Simulation summary

When electron carriers in BiCuPtS<sub>3</sub> in P2<sub>1</sub>2<sub>1</sub>2<sub>1</sub> is calculated with r2SCAN + SOC (remark: The undoped crystal's own electrons and holes change the coefficient by 10 μV/K or more up to 10¹⁹ per cm³ at 600 K and up to 10²⁰ at 900 K, and the second set's often at heavier doping and lower temperature too. Those values hang on the gap, and on giving electrons and holes the same relaxation time. r2SCAN usually makes a gap too narrow. HSE06 gives these bands a gap of 0.96 eV), the Seebeck coefficient at 600 K (doping 1e+18 per cm³) is -219 μV/K, the Seebeck coefficient at 600 K (doping 1e+19 per cm³) is -386 μV/K, the Seebeck coefficient at 600 K (doping 1e+20 per cm³) is -225 μV/K and the Seebeck coefficient at 600 K (doping 1e+21 per cm³) is -96 μV/K. When p-type carriers in YSc<sub>3</sub>(BO<sub>3</sub>)<sub>4</sub> in R32 is calculated with r2SCAN + SOC, the Seebeck coefficient at 600 K (doping 1e+18 per cm³) is 761 μV/K, the Seebeck coefficient at 600 K (doping 1e+19 per cm³) is 563 μV/K, the Seebeck coefficient at 600 K (doping 1e+20 per cm³) is 366 μV/K and the Seebeck coefficient at 600 K (doping 1e+21 per cm³) is 178 μV/K. We ran r2SCAN + SOC on p-type carriers in CuMg<sub>2</sub>InSe<sub>4</sub> in Cm (remark: The undoped crystal's own electrons and holes change the coefficient by 10 μV/K or more up to 10¹⁸ per cm³ at 300 K, up to 10¹⁹ at 600 K and up to 10²⁰ at 900 K, and the second set's often at heavier doping and lower temperature too. Those values, of which some even have their sign reversed, hang on the gap, and on giving electrons and holes the same relaxation time. r2SCAN usually makes a gap too narrow. HSE06 gives these bands a gap of 1.02 eV) and found that its Seebeck coefficient at 600 K (doping 1e+18 per cm³) is -127 μV/K, its Seebeck coefficient at 600 K (doping 1e+19 per cm³) is 224 μV/K, its Seebeck coefficient at 600 K (doping 1e+20 per cm³) is 272 μV/K and its Seebeck coefficient at 600 K (doping 1e+21 per cm³) is 104 μV/K. When electrons in PaCl5 in C2/c is calculated with HSE06 + SOC (remark: The electrons are so heavy that they may hop rather than move in bands, which the calculation assumes), the Seebeck coefficient at 600 K (doping 1e+18 per cm³) is -827 μV/K, the Seebeck coefficient at 600 K (doping 1e+19 per cm³) is -628 μV/K, the Seebeck coefficient at 600 K (doping 1e+20 per cm³) is -430 μV/K and the Seebeck coefficient at 600 K (doping 1e+21 per cm³) is -226 μV/K. We ran r2SCAN + SOC on p-type carriers in barium orthovanadate (Ba<sub>3</sub>V<sub>2</sub>O<sub>8</sub>) in R-3m and found that its Seebeck coefficient at 600 K (doping 1e+18 per cm³) is 808 μV/K, its Seebeck coefficient at 600 K (doping 1e+19 per cm³) is 610 μV/K, its Seebeck coefficient at 600 K (doping 1e+20 per cm³) is 412 μV/K and its Seebeck coefficient at 600 K (doping 1e+21 per cm³) is 220 μV/K. When electron carriers in tetragonal terbium(III) phosphate is calculated with r2SCAN + SOC, the Seebeck coefficient at 600 K (doping 1e+18 per cm³) is -763 μV/K, the Seebeck coefficient at 600 K (doping 1e+19 per cm³) is -565 μV/K, the Seebeck coefficient at 600 K (doping 1e+20 per cm³) is -368 μV/K and the Seebeck coefficient at 600 K (doping 1e+21 per cm³) is -180 μV/K. When electrons in CdSeO4 in Pmn21 is calculated with HSE06 + SOC, the Seebeck coefficient at 600 K (doping 1e+18 per cm³) is -451 μV/K, the Seebeck coefficient at 600 K (doping 1e+19 per cm³) is -258 μV/K and the Seebeck coefficient at 600 K (doping 1e+20 per cm³) is -95 μV/K. When holes in Ba7SrTi8O24 in I4mm is calculated with HSE06 + SOC, the Seebeck coefficient at 600 K (doping 1e+18 per cm³) is 708 μV/K, the Seebeck coefficient at 600 K (doping 1e+19 per cm³) is 509 μV/K, the Seebeck coefficient at 600 K (doping 1e+20 per cm³) is 312 μV/K and the Seebeck coefficient at 600 K (doping 1e+21 per cm³) is 122 μV/K. When p-type carriers in ordered Cd<sub>0.5</sub>Zn<sub>0.5</sub>Te<sub>0.5</sub>Se<sub>0.5</sub> in R3m is calculated with HSE06 + SOC, the Seebeck coefficient at 600 K (doping 1e+18 per cm³) is 505 μV/K, the Seebeck coefficient at 600 K (doping 1e+19 per cm³) is 314 μV/K, the Seebeck coefficient at 600 K (doping 1e+20 per cm³) is 159 μV/K and the Seebeck coefficient at 600 K (doping 1e+21 per cm³) is 56 μV/K. We ran r2SCAN + SOC on p-type carriers in cubic antiperovskite Ca<sub>3</sub>GeO (remark: The undoped crystal's own electrons and holes change the coefficient by 10 μV/K or more up to 10¹⁹ per cm³ at 600 K and up to 10¹⁹ at 900 K, and the second set's often at heavier doping and lower temperature too. Those values hang on the gap, and on giving electrons and holes the same relaxation time. r2SCAN usually makes a gap too narrow. HSE06 gives these bands a gap of 0.44 eV) and found that its Seebeck coefficient at 600 K (doping 1e+18 per cm³) is 93 μV/K, its Seebeck coefficient at 600 K (doping 1e+19 per cm³) is 219 μV/K and its Seebeck coefficient at 600 K (doping 1e+20 per cm³) is 110 μV/K. When p-type carriers in zirconium pyroarsenate (ZrAs<sub>2</sub>O<sub>7</sub>) in C2/c is calculated with HSE06 + SOC, the Seebeck coefficient at 600 K (doping 1e+18 per cm³) is 767 μV/K, the Seebeck coefficient at 600 K (doping 1e+19 per cm³) is 569 μV/K, the Seebeck coefficient at 600 K (doping 1e+20 per cm³) is 371 μV/K and the Seebeck coefficient at 600 K (doping 1e+21 per cm³) is 180 μV/K. We ran r2SCAN + SOC on holes in MgSc2O4 in Fd-3m and found that its Seebeck coefficient at 600 K (doping 1e+18 per cm³) is 839 μV/K, its Seebeck coefficient at 600 K (doping 1e+19 per cm³) is 641 μV/K, its Seebeck coefficient at 600 K (doping 1e+20 per cm³) is 443 μV/K and its Seebeck coefficient at 600 K (doping 1e+21 per cm³) is 251 μV/K. When holes in MgZn2Se3 in Cc is calculated with HSE06 + SOC, the Seebeck coefficient at 600 K (doping 1e+18 per cm³) is 628 μV/K, the Seebeck coefficient at 600 K (doping 1e+19 per cm³) is 431 μV/K, the Seebeck coefficient at 600 K (doping 1e+20 per cm³) is 241 μV/K and the Seebeck coefficient at 600 K (doping 1e+21 per cm³) is 98 μV/K. We ran HSE06 + SOC on p-type carriers in Ba<sub>3</sub>Sn<sub>2</sub>O<sub>7</sub> in Cmmm and found that its Seebeck coefficient at 600 K (doping 1e+18 per cm³) is 778 μV/K, its Seebeck coefficient at 600 K (doping 1e+19 per cm³) is 580 μV/K, its Seebeck coefficient at 600 K (doping 1e+20 per cm³) is 386 μV/K and its Seebeck coefficient at 600 K (doping 1e+21 per cm³) is 216 μV/K. We ran r2SCAN + SOC on p-type carriers in sodium tellurate(VI) (Na<sub>2</sub>TeO<sub>4</sub>) in Pbcn (remark: The holes are so heavy that they may hop rather than move in bands, which the calculation assumes) and found that its Seebeck coefficient at 600 K (doping 1e+18 per cm³) is 794 μV/K, its Seebeck coefficient at 600 K (doping 1e+19 per cm³) is 595 μV/K, its Seebeck coefficient at 600 K (doping 1e+20 per cm³) is 397 μV/K and its Seebeck coefficient at 600 K (doping 1e+21 per cm³) is 202 μV/K. When p-type carriers in NiRhP in P4/nmm is calculated with r2SCAN + SOC (remark: The undoped crystal's own electrons and holes change the coefficient by 10 μV/K or more up to 10²¹ per cm³ at 300 K, up to 10²¹ at 600 K and up to 10²¹ at 900 K, and the second set's often at heavier doping and lower temperature too. Those values, of which some even have their sign reversed, hang on the overlap, and on giving electrons and holes the same relaxation time. r2SCAN can close a real gap), the Seebeck coefficient at 600 K (doping 1e+18 per cm³) is -11 μV/K, the Seebeck coefficient at 600 K (doping 1e+19 per cm³) is -11 μV/K, the Seebeck coefficient at 600 K (doping 1e+20 per cm³) is -11 μV/K and the Seebeck coefficient at 600 K (doping 1e+21 per cm³) is -10 μV/K. We ran r2SCAN + SOC on holes in Sr3(AsO4)2 in R-3m and found that its Seebeck coefficient at 600 K (doping 1e+18 per cm³) is 811 μV/K, its Seebeck coefficient at 600 K (doping 1e+19 per cm³) is 613 μV/K, its Seebeck coefficient at 600 K (doping 1e+20 per cm³) is 415 μV/K and its Seebeck coefficient at 600 K (doping 1e+21 per cm³) is 222 μV/K. We ran r2SCAN + SOC on holes in CsAlCl4 in Pnma (remark: The holes are so heavy that they may hop rather than move in bands, which the calculation assumes) and found that its Seebeck coefficient at 600 K (doping 1e+18 per cm³) is 775 μV/K, its Seebeck coefficient at 600 K (doping 1e+19 per cm³) is 577 μV/K, its Seebeck coefficient at 600 K (doping 1e+20 per cm³) is 378 μV/K and its Seebeck coefficient at 600 K (doping 1e+21 per cm³) is 182 μV/K. When electron carriers in BaSr<sub>2</sub>Bi<sub>2</sub> in P-3m1 is calculated with r2SCAN + SOC (remark: The undoped crystal's own electrons and holes change the coefficient by 10 μV/K or more up to 10¹⁸ per cm³ at 900 K, and the second set's often at heavier doping and lower temperature too. Those values hang on the gap, and on giving electrons and holes the same relaxation time. r2SCAN usually makes a gap too narrow. HSE06 gives these bands a gap of 1.01 eV), the Seebeck coefficient at 600 K (doping 1e+18 per cm³) is -639 μV/K, the Seebeck coefficient at 600 K (doping 1e+19 per cm³) is -441 μV/K, the Seebeck coefficient at 600 K (doping 1e+20 per cm³) is -250 μV/K and the Seebeck coefficient at 600 K (doping 1e+21 per cm³) is -98 μV/K. We ran r2SCAN + SOC on electron carriers in ordered Cs<sub>0.25</sub>Na<sub>0.75</sub>Li<sub>3</sub>GeO<sub>4</sub> in I4/m and found that its Seebeck coefficient at 600 K (doping 1e+18 per cm³) is -495 μV/K, its Seebeck coefficient at 600 K (doping 1e+19 per cm³) is -300 μV/K and its Seebeck coefficient at 600 K (doping 1e+20 per cm³) is -125 μV/K. We ran r2SCAN + SOC on p-type carriers in Ba<sub>2</sub>CaTeO<sub>6</sub> in Fm-3m and found that its Seebeck coefficient at 600 K (doping 1e+18 per cm³) is 824 μV/K, its Seebeck coefficient at 600 K (doping 1e+19 per cm³) is 626 μV/K, its Seebeck coefficient at 600 K (doping 1e+20 per cm³) is 428 μV/K and its Seebeck coefficient at 600 K (doping 1e+21 per cm³) is 230 μV/K. When electrons in AgCuInGaTe4 in I-4 is calculated with r2SCAN + SOC (remark: The undoped crystal's own electrons and holes change the coefficient by 10 μV/K or more up to 10¹⁸ per cm³ at 900 K, and the second set's often at heavier doping and lower temperature too. Those values hang on the gap, and on giving electrons and holes the same relaxation time. r2SCAN usually makes a gap too narrow. HSE06 gives these bands a gap of 0.90 eV), the Seebeck coefficient at 600 K (doping 1e+18 per cm³) is -253 μV/K, the Seebeck coefficient at 600 K (doping 1e+19 per cm³) is -121 μV/K and the Seebeck coefficient at 600 K (doping 1e+20 per cm³) is -96 μV/K. We ran r2SCAN + SOC on electron carriers in beta-sodium aluminum hexafluoride in Immm and found that its Seebeck coefficient at 600 K (doping 1e+18 per cm³) is -516 μV/K, its Seebeck coefficient at 600 K (doping 1e+19 per cm³) is -319 μV/K and its Seebeck coefficient at 600 K (doping 1e+20 per cm³) is -140 μV/K. We ran r2SCAN + SOC on p-type carriers in Rb<sub>2</sub>LiAsO<sub>4</sub> in Cmc2<sub>1</sub> (remark: The holes are so heavy that they may hop rather than move in bands, which the calculation assumes) and found that its Seebeck coefficient at 600 K (doping 1e+18 per cm³) is 800 μV/K, its Seebeck coefficient at 600 K (doping 1e+19 per cm³) is 602 μV/K, its Seebeck coefficient at 600 K (doping 1e+20 per cm³) is 404 μV/K and its Seebeck coefficient at 600 K (doping 1e+21 per cm³) is 207 μV/K.